DFT results

Compound	Space group	Case	Functional	Result
CsKBr2	Fm-3m	on the lattice of RbKBr2	WC+SOC	calculated smallest direct gap 4.227 eV
Cd3Hg2STe4	R3m	-	HSE	calculated smallest direct gap 0.605 eV; hole mass (harmonic mean over directions) 0.136 m_e